We ran PBEsol+DMFT on hexagonal perovskite NiBaO3 ((0001) biaxial strain, ε = +1%) and found that its largest local d moment surviving at long times in the paramagnet is 0.000 μB and its maximum instantaneous local moment of a d shell is 1.181 μB. We ran AM05 on Ca3BBiO3 (P63/mmc, #194) and found that its calculated bandgap energy is 1.88 eV. We ran SOGGA on LaAgMgAl4 intermetallic (P4/mmm, #123) and found that its E_f is -0.15 eV atom⁻¹. When ordered Na0.5Li0.5BeP (P-3m1, #164) is calculated with PBEsol, the bulk modulus K is 55 GPa.